Computed values

| compound | functional | remark | log10 of the forward rate constant in s⁻¹ at 200 °C | log10 of the forward rate constant in s⁻¹ at 300 °C | log10 of the forward rate constant in s⁻¹ at 400 °C | log10 of the reverse rate coefficient in s⁻¹ per surface site at 300 °C, for unit coverages of the reacting species |
|---|---|---|---|---|---|---|
| bond scission in CCN* to give CN* and a carbon adatom on the Si-terminated PtSi(011) facet (axes ordered b < a < c) | harmonic transition-state theory on rev-vdW-DF2 | this method missed its lab check on barriers; the surface itself rearranges | -9.6 | -5.7 | -2.9 | 1.6 |